Simulation summary

We ran PBEsol on a monoclinic SrZnSn2(110) slab (P2_1/m) (9.8-Å-thick slab) and found that its theoretical band gap is 0.00 eV.
We ran r²SCAN+SOC on a wolframite InNbO4(010) slab (5.8-Å-thick slab) and found that its theoretical band gap is 3.59 eV.
When a tetragonal Mn4Co3Ni(100) slab (I4/mmm) (10.0-Å-thick slab) is calculated with HSE12, the theoretical band gap is 0.00 eV.
When a (11-20) film of BaSrCu2Si2 (about 8 Å thick) is calculated with HSE06, the theoretical band gap is 0.00 eV.